LuFeNSe in P4/mmm was studied in HSEsol (remark: not the ground state), where its largest spin moment on one atom equals 3.502 μB.

Within PET-OMAD-S (machine-learned potential), TiZr2Si2 in P4/mbm is found to have a shear modulus (Hill average) of 70.98 GPa, a Young's modulus (Hill average) of 180.0 GPa, an elastic constant C11 of 209.4 GPa, an elastic constant C12 of 90.44 GPa, an elastic constant C13 of 97.57 GPa and an elastic constant C33 of 175.2 GPa.

SrAl2PtO6 in R-3 was studied in PBEsol, where its volume equals 12.9 Å³/atom.

Within mTASK, Al2Mg3P4 in C2/c is found to have an onset of strong absorption (10 per μm) of 4.183 eV, a reflectance at 589 nm of 19.85 %, a refractive index at 589 nm of 2.607, an extinction coefficient at 589 nm of 0.000, a refractive index at 193 nm of 2.682 and an extinction coefficient at 193 nm of 2.556.

Within r2SCAN, Al2Cu6CoAg3 in Cm is found to have a density of 8.414 g/cm³, a mean distance to the nearest neighbour of 2.586 Å, a lattice constant a of 13.61 Å, a lattice constant b of 3.761 Å, a lattice constant c of 7.593 Å and a β of the conventional cell of 123.9 °.

Mg6SSeTe4 in P3m1 was studied in MACE-MPA-0 (machine-learned potential), where its volume equals 31.2 Å³/atom.

C7H8N4Te in P2_1 (-2% biaxial strain in the (010) plane) was studied in rVV10, where its volume equals 10.8 Å³/atom.

Within PET-OMAD-S (machine-learned potential), PtV3B4 in Pmmm is found to have a volume of 9.2 Å³/atom.